DFT results

| formula | symmetry | system | theory | result |
|---|---|---|---|---|
| Zr₂Sb | I4/mmm, no. 139 | neutral Zr-site vacancy (VZr) (8-fold site), 30-atom supercell, Zr-rich conditions | r2SCAN meta-GGA | ΔE_f 1.25 eV |
| LaRuSi2 | P21/m | Y substituting for La, 1 in 8 | mBEEF | average DOS within approximately ±0.4 eV of the Fermi level 0.388 states/eV per atom |